DFT results

Cleavage through a sheet of Re on Cu sites in the (111) plane of Cu in Fm-3m (4.52 Re per nm² or 1 per 4 primitive cells of the plane, neutral cell, cut between atomic planes 2.06 Å apart) was studied in DFT-r2SCAN (remark: this method missed its lab check), where its change in relaxed cleavage energy per rhenium atom (energy of segregation from the crystal to the cleaved surface, negative means embrittlement) equals 0.39 eV and its relative change in relaxed cleavage energy compared with the pristine crystal equals 9.0 %.